Simulation summary

Formula, System, Theory, Remark, Result
bare Ru(0001), "bis(1-dimethylamino-2-propoxo)copper adsorbed, 1.57 nm² cell, gas at 10 Pa", transition-state theory on optB88-vdW//r2SCAN+rVV10, not checked against measurements; the adsorbed molecule has a nearly broken bond, "log10 θeq of the intact molecule at 250 °C, neglecting reactions 0.0"
"O-covered TiN(111) (1 ML O in the sites the next N layer would occupy), 1/3 of the O carrying H", "reaction C5H13O3Si* + H2 → C5H14O3Si + H* at a full inhibitor layer of trimethoxy(propyl)silane (bound by Si(nPr)(OMe)3 + H* → SiC5H13O2* + CH4O; 1.8 per nm²), 1.62 nm² cell", optB88-vdW//r2SCAN+rVV10, r2SCAN+rVV10 missed its lab check on layers' densities and losses, activation barrier from the adsorbed state 2.58 eV; energy of the transition state with respect to the separated reactants 2.43 eV; E(adsorbed products) − E(separated reactants) 1.33 eV; reaction energy from the separated reactants to the separated products 2.80 eV; product desorption energy 1.47 eV
pristine W(110), "H2 adsorbed on a full inhibitor layer of C6H6 (bound by C6H6 → C6H5* + ½ H2; 2.7 per nm²), 1.48 nm² cell", RPBE//r2SCAN+rVV10, r2SCAN+rVV10 missed its lab check on layers' densities and losses, "adsorption energy for molecular (undissociated) adsorption, negative if favorable 0.06 eV"
α-cristobalite SiO₂(101) surface with 4.9 OCH₃ groups per nm², "reaction RuO4 → RuO4* (with its Ru=O added across a bond of the surface's Si, which opens), 1.63 nm² cell", r2SCAN+rVV10, -, dTS(Ru–O) of the bond formed in the reaction 2.03 Å; dTS(O–Si) of the bond formed in the reaction 1.68 Å; dTS(O–Si) of the bond cleaved in the reaction 2.24 Å; lower bound on the saddle-point imaginary frequency 46 cm⁻¹
amorphous HfO2 with 6.7 OH per nm², "reaction O-[C6H12BO2]* + Hf(NMe2)4 → O-Hf(NMe2)3* + [C6H12BO2]NMe2 (Hf(NMe2)4 = tetrakis(dimethylamido)hafnium) at a full inhibitor layer of pinacolborane (bound by HBpin + H* → BC6H12O2* + H2; 3.3 per nm²), less one molecule per cell,, 1.19 nm² cell", rev-vdW-DF2//r2SCAN+rVV10, "not checked against measurements; from a constrained structure, not a true saddle; one patch of a glass that a learned potential made; the true top may be higher", energy of the transition state with respect to the separated reactants 0.83 eV; activation barrier from the adsorbed state 1.66 eV
pristine Cu(110), "reaction MoCl5 → MoCl5* (between the inhibitors) at a full inhibitor layer of butanethiol (bound by BuSH → C4H9S* + ½ H2; 5.6 per nm²), less one molecule per cell,, 1.08 nm² cell", optB88-vdW//r2SCAN+rVV10, "not checked against measurements; the inhibitors move aside, over an unknown barrier; the top may be a constrained point on the way into the layer", energy of the transition state with respect to the separated reactants -0.99 eV
adsorbate-free amorphous Al₂O₃, "reaction Ru(PhEt)(Et-chd) → Ru(PhEt)* + Et-chd (Ru(PhEt)(Et-chd) = (1-ethyl-1,4-cyclohexadiene)(ethylbenzene)ruthenium), 1.11 nm² cell, gas at 10 Pa", transition-state theory on r2SCAN+rVV10, this method missed its lab check on sticking probabilities; a higher saddle may lie on the way; a lower path may exist; crowded by its periodic images; one patch of a glass that a learned potential made; the saddle may be that of another motion, log10 of the reverse rate constant in s⁻¹ at 250 °C 5.3; log10 of the reaction probability per impingement at T = 250 °C -5.6